DFT results

formula & space group & system & functional & remark & result \\
\hline
(11-20) CuZn surface & R-3m & 7.8 Å thick layer & DFT (LDA) & - & WF 4.37 eV \\
(001) Li2Pt3B surface & P4_332 & 6.8 Å thick layer & DFT (PBEsol) & - & ⟨d_NN⟩ 2.243 Å; film thickness measured between the outermost atomic centers 6.018 Å; shortest interatomic distance 2.033 Å \\
NbMoB4 & P6/mmm & neutral antisite molybdenum on the niobium sublattice, 24 atoms per supercell & DFT (PBEsol) & - & average outward relaxation of the first-neighbor shell around the defect -0.006 Å; maximum change in position of a host atom 0.007 Å \\
ordered SnS1.5Se0.5 & Cm & two-dimensional crystal, layer count 4 & r2SCAN+D3(BJ)-ATM & doubtful & orientationally averaged effective hole mass (harmonic average) 0.481 m_0 \\